Computed values

RPBE//rev-vdW-DF2 predicts that Al(CH3)2Cp adsorbed on Al/Ni-terminated NiAl(110) (remark: the same calculation in rev-vdW-DF2 missed its lab check) has a formation energy (against Al(CH3)2Cp(g)) of 0.47 eV and a formation energy (against Al(s), CH4(g) and H2(g)) of 8.29 eV.

DFT (PBEsol) gives substitutional Bi at the Σ5(210)[001] symmetric tilt grain boundary in fcc Al (one Bi atom per 0.18 nm² of boundary, pulled along its normal at 0 K with the lateral lattice held, 32-site bicrystal 4.0 Å across at its narrowest with boundaries 15 Å apart) (remark: not checked against measurements; the boundary with Bi gave way in part first, so it may depend much on the loading steps) a change in the ideal tensile strength from the clean boundary's of -38.6 %.